| Formula | Symmetry | Theory | Modulus of rigidity [GPa] | Young's modulus (Y) [GPa] |
|---|---|---|---|---|
| Na<sub>3</sub>Sc<sub>8</sub>Zr<sub>3</sub>S<sub>16</sub> | R3m, no. 160 | r²SCAN | 49 | 120 |
| Ti<sub>20</sub>Ga<sub>9</sub>Sn<sub>6</sub> | P6<sub>3</sub>/mcm, no. 193 | r²SCAN | 83 | 202 |
| Cs<sub>2</sub>Ba<sub>4</sub>CuZn<sub>4</sub>Si<sub>29</sub> | I-4, no. 82 | r²SCAN | 54 | 129 |
| Mg2InAl3Te4Se4 | P2 | r2SCAN+rVV10 | 18 | 46 |